Simulation summary

At the r2SCAN+rVV10 level, a single Cu adatom on Ta(110) with In in a quarter of its top layer (remark: not checked against measurements; the added element's arrangement is assumed) shows a lowest hopping diffusion barrier of 0.767 eV.

At the RPBE level, a single Cu adatom on the Ru(0001) surface whose outermost layer is one-quarter Ta (remark: not checked against measurements; the added element's arrangement is assumed) shows a lowest hopping diffusion barrier of 0.272 eV.

At the RPBE level, a single Ru adatom on W(110) with Zn in a quarter of its top layer (remark: not checked against measurements; the added element's arrangement is assumed) shows a lowest hopping diffusion barrier of 1.507 eV.

According to r2SCAN+rVV10, a single Co atom adsorbed on Cu(110) (remark: this method missed its lab check on barriers) has a lowest hopping diffusion barrier of 0.352 eV, a hopping diffusion barrier along the second easiest direction of 1.486 eV and an adatom–substrate atom exchange barrier of 0.358 eV.